First-principles data

Q: What does r2SCAN+U give for Sr15CaCo8Nb8O48 (Cm)?
A: The volume is 11.7 Å³/atom.

Q: What does HSE06+D3 give for tetragonal ordered BeTe0.5Se0.5 (I-42d)?
A: The volume is 18.7 Å³/atom.

Q: What does r²SCAN give for hexagonal Mg2IrGa3 (P63/mmc)?
A: The volume is 16.3 Å³/atom.

Q: What does r2SCAN+rVV10 give for ZnSnSbP (Cc)?
A: The volume is 26.3 Å³/atom.

Q: What does r²SCAN give for cubic PrEuPd4 (F-43m)?
A: The volume is 19.6 Å³/atom.

Task: estimate the r²SCAN result for orthorhombic DyHf4O2N4 (Cmcm).
Answer: volume 12.2 Å³/atom

Task: estimate the r2SCAN+D4 result for orthorhombic YAlC (Cmcm).
Answer: volume 16.2 Å³/atom

Q: What does r2SCAN+rVV10 give for rhombohedral PbBi2Se4 (R-3m)?
A: The volume is 29.0 Å³/atom.